Computed values

triclinic K2 Se3 Sn1 in P-1
functional: r2SCAN
density: 3.54 g/cm³
energy above competing phases: -5 meV/atom
cohesive energy: 3.14 eV/atom
expt.: density = 3.53 g/cm³ (triclinic, single crystal, calculated from X-ray cell)

trigonal Al1 Ca1 H1 Si1 in P3m1
functional: r2SCAN
density: 2.29 g/cm³
energy above competing phases: 5 meV/atom
cohesive energy: 3.64 eV/atom

orthorhombic C1 F1 La1 N2 in Cmcm
functional: rev-vdW-DF2
density: 4.99 g/cm³
energy above competing phases: -25 meV/atom

Ga2Te3 in Cc
functional: r2SCAN
density: 5.37 g/cm³
energy above competing phases: -2 meV/atom
cohesive energy: 2.89 eV/atom
expt.: Ga2Te3 (F-43m): cohesive energy = 3.04 eV per atom (heats of formation); Ga2Te3 (zinc blende, F-43m): density = 5.57 g/cm³

rhombohedral Li1 Mg3 Y4 in R-3m
functional: r2SCAN
density: 3.29 g/cm³
energy above competing phases: 40 meV/atom
cohesive energy: 2.94 eV/atom
states at Fermi level: 1.19 per eV per atom

orthorhombic Ag4 Au3 in Immm
functional: r2SCAN
density: 13.97 g/cm³
energy above competing phases: -1 meV/atom
cohesive energy: 3.18 eV/atom
states at Fermi level: 0.24 per eV per atom

tetragonal Cs1 Cu1 O1 in I4/mmm
functional: r2SCAN
density: 4.80 g/cm³
energy above competing phases: -52 meV/atom
cohesive energy: 3.53 eV/atom

tetragonal C4 Mo1 Ta4 in I4/m
functional: r2SCAN
density: 13.46 g/cm³
energy above competing phases: -10 meV/atom
cohesive energy: 8.17 eV/atom
states at Fermi level: 0.24 per eV per atom

trigonal ordered GaSe<sub>0.5</sub>S<sub>0.5</sub> in P-3m1
functional: r2SCAN+rVV10
density: 4.51 g/cm³
energy above competing phases: 11 meV/atom
cohesive energy: 3.67 eV/atom

rhombohedral Bi2 Ge1 S4 in R3m
functional: r2SCAN+rVV10
density: 5.96 g/cm³
energy above competing phases: 93 meV/atom
cohesive energy: 3.38 eV/atom

tetragonal Ag1 Rh1 Zr4 in P4/mmm
functional: r2SCAN
density: 7.83 g/cm³
energy above competing phases: -3 meV/atom
cohesive energy: 5.53 eV/atom
states at Fermi level: 0.60 per eV per atom

monoclinic Bi2 Cl1 Cu1 Se3 in P2<sub>1</sub>/m
functional: r2SCAN+rVV10
density: 7.11 g/cm³
energy above competing phases: 20 meV/atom
cohesive energy: 3.18 eV/atom

FeSi3 in P21/m
functional: r2SCAN
density: 4.27 g/cm³
energy above competing phases: 127 meV/atom
cohesive energy: 4.75 eV/atom
states at Fermi level: 0.13 per eV per atom

HfTa2Te6 in C2/m
functional: optB86b-vdW
density: 8.76 g/cm³
energy above competing phases: 41 meV/atom
states at Fermi level: 0.62 per eV per atom

monoclinic Ag2 Ge1 Hg1 Se2 Te2 in C2
functional: r2SCAN
density: 6.36 g/cm³
energy above competing phases: 25 meV/atom
cohesive energy: 2.64 eV/atom

orthorhombic Ca3 Cu6 Ga5 in Immm
functional: r2SCAN
density: 5.97 g/cm³
energy above competing phases: 16 meV/atom
cohesive energy: 3.46 eV/atom
states at Fermi level: 0.37 per eV per atom

monoclinic nickel pyrovanadate in P2<sub>1</sub>/c
functional: r2SCAN
density: 4.48 g/cm³
energy above competing phases: -6 meV/atom
cohesive energy: 5.59 eV/atom

orthorhombic lanthanum tantalate in Pbcm
functional: r2SCAN+rVV10
density: 7.75 g/cm³
energy above competing phases: 21 meV/atom
cohesive energy: 7.54 eV/atom

anti-Ruddlesden–Popper Ca<sub>4</sub>Bi<sub>2</sub>O
functional: r2SCAN
density: 5.34 g/cm³
energy above competing phases: -59 meV/atom
cohesive energy: 3.98 eV/atom

orthorhombic Cd2 O5 Si1 in Imm2
functional: r2SCAN
density: 4.15 g/cm³
energy above competing phases: 147 meV/atom
cohesive energy: 4.30 eV/atom

trigonal Co1 Fe5 in P-3m1
functional: r2SCAN
density: 8.11 g/cm³
energy above competing phases: 12 meV/atom
cohesive energy: 4.75 eV/atom
states at Fermi level: 0.64 per eV per atom

Al8Se in I4/mmm
functional: r2SCAN
density: 3.23 g/cm³
energy above competing phases: 330 meV/atom
cohesive energy: 3.33 eV/atom
states at Fermi level: 0.43 per eV per atom

orthorhombic Cu1 Ga3 P2 Se2 in Fmm2
functional: r2SCAN
density: 4.86 g/cm³
energy above competing phases: 22 meV/atom
cohesive energy: 3.56 eV/atom

tetragonal Ag1 In5 La1 in P4/mmm
functional: r2SCAN+rVV10
density: 7.68 g/cm³
energy above competing phases: 13 meV/atom
cohesive energy: 3.31 eV/atom
states at Fermi level: 0.43 per eV per atom

chalcopyrite magnesium silicon arsenide in I-42d
functional: r2SCAN
density: 3.60 g/cm³
energy above competing phases: -21 meV/atom
cohesive energy: 3.45 eV/atom

orthorhombic Co1 Fe1 Ni3 in Cmcm
functional: r2SCAN
density: 8.93 g/cm³
energy above competing phases: 25 meV/atom
cohesive energy: 4.75 eV/atom
states at Fermi level: 0.60 per eV per atom

hexagonal Bi1 Mg14 Zn1 in P-6m2
functional: r2SCAN
density: 2.86 g/cm³
energy above competing phases: 56 meV/atom
cohesive energy: 1.74 eV/atom
states at Fermi level: 0.36 per eV per atom

triclinic Al7 Ca4 Cr2 O24 Si1 Y2 in P1
functional: r2SCAN+U
density: 3.98 g/cm³
energy above competing phases: 49 meV/atom

tetragonal Ga4 Ge1 Sb2 Te1 in I-4
functional: r2SCAN+rVV10
density: 5.50 g/cm³
energy above competing phases: 5 meV/atom
cohesive energy: 3.25 eV/atom

orthorhombic Al1 Bi1 Cd1 Te1 in Pca2<sub>1</sub>
functional: r2SCAN+rVV10
density: 5.99 g/cm³
energy above competing phases: 17 meV/atom
cohesive energy: 2.77 eV/atom

rock-salt cerium monoxide
functional: r2SCAN+rVV10
density: 8.36 g/cm³
energy above competing phases: -60 meV/atom
cohesive energy: 6.73 eV/atom
states at Fermi level: 0.64 per eV per atom
expt.: density = 7.9 g/cm³

orthorhombic Sb1 Sc3 Te2 in Immm
functional: r2SCAN+rVV10
density: 5.62 g/cm³
energy above competing phases: 44 meV/atom
cohesive energy: 4.68 eV/atom
states at Fermi level: 0.62 per eV per atom